Calculated properties

Within DFT-r2SCAN, an O atom (bonded to 3 Ga; 3.99 Å from the defect) at an O vacancy (charge +2; the missing O was bonded to 1 In, 1 Ga and 1 Zn; nearest metals Zn at 2.2 Å, In at 2.4 Å, Ga at 2.7 Å, Ga at 3.2 Å and Ga at 3.8 Å) in amorphous InGaZnO_x (In/Ga/Zn molar ratio 1/4/1) (remark: not checked against measurements; a learned potential made the glass; without the cell's charged background, about 0.2 eV higher per unit of positive charge; with the core hole its sign may differ) is found to have an initial-state O 1s binding-energy shift (relative to its element's mean in the defect-free film) of 0.04 eV and an initial-state O 1s binding-energy shift (relative to the same atom without the defect) of 0.20 eV.
breakdown of CF3C(O)CO already adsorbed on iridium (100) into CF3CO* and CO* was studied in RPBE//rev-vdW-DF2 (remark: not checked against measurements), where its reaction energy (each species adsorbed separately) equals -1.71 eV.
Within RPBE on rescaled PBEsol geometries, the solute element Mn at the (0001)-oriented free surface of ruthenium metal in P63/mmc ((01-19) vicinal surface, no reconstruction, A/B step alternation, avg. terrace width 10.5 Å, B step (close-packed edge, triangular microfacet), 1 Mn per 8.1 Å of step length, E = 0 for Mn on a top-layer Ru site at mid-terrace) (remark: not checked against measurements; a single point with large forces left, so relaxing it would change the energy) is found to have a site energy (in place of a step-edge Ru atom) of -0.12 eV, a site energy (in place of a top-layer Ru atom at the step's foot) of 0.25 eV, a site energy (attached to the step as an adatom, with the extra Ru atom at the bulk's energy) of 0.14 eV and a site energy (as an adatom on the terrace, with the extra Ru atom at the bulk's energy) of 0.68 eV.
Within RPBE on rescaled r²SCAN geometries, a free-standing 0.57 nm thick (001) film of TaP in I41md (4 atomic layers, unlike faces with the top one Ta-terminated, with 9 Cl atoms/nm² adsorbed in an ordered layer on the top face, 300 K, current along the more conductive in-plane <100> axis) (remark: not checked against measurements) is found to have a ballistic conductance per width (Fermi level shifted by -0.2 eV) of 5.40 G₀/nm, a ballistic conductance per width (Fermi level shifted by -0.1 eV) of 5.31 G₀/nm, a ballistic conductance per width (Fermi level shifted by +0.1 eV) of 5.82 G₀/nm and a ballistic conductance per width (Fermi level shifted by +0.2 eV) of 4.82 G₀/nm.
One impact of a neutral 50 eV Ar atom on fluorinated monoclinic HfO2(-111), with 18.3 F per nm², after adding 6.1 HF per nm² (incident at 90° to the surface plane, undeflected path 1.12 Å from H and 0.58 Å from O, respectively 2.2 and 2.9 Å beneath the highest host atom, depth positive below that atom, target temperature 0 K) was studied in r²SCAN molecular dynamics (remark: the total energy wasn't well conserved; one trajectory, not a mean), where its gain in potential energy (at 269.9 fs) equals 16.57 eV.
Within rev-vdW-DF2, the Co(CO) adsorbate on the CoAl(110) slab with mixed Al–Co termination and a pre-existing Al adlayer of 13.2 atoms/nm² (0.91 nm² surface supercell) is found to have a shortest bond from adsorbate Co to surface Al of 2.35 Å, a Co-C bond length within the adsorbate of 1.73 Å and a C-O bond length within the adsorbate of 1.17 Å.
One impact of a neutral 5 eV H atom on bare W(110) (incident along the normal, on a line that passes 0.87 Å from W at the top and 0.84 Å from W 2.1 Å below the top, slab at 0 K, at the moment of the greatest force on the projectile) was studied in DFT-r2SCAN (remark: not checked against measurements; one trajectory, not a mean; leaves out the loss to the electrons, which may be larger), where its potential energy (relative to the slab at rest and the projectile far away) equals 1.35 eV.
Within DFT-r2SCAN, tin diffusion by exchange with a vacancy in RuTi in Pm-3m (replacing titanium, with a titanium-site vacancy as its partner) (remark: not checked against measurements; an upper bound; activation energies built on it missed their lab check) is found to have a migration barrier (in all three dimensions) of 2.68 eV and a top of the highest hop in which the guest moves (above the lowest guest-vacancy pair) of 2.64 eV.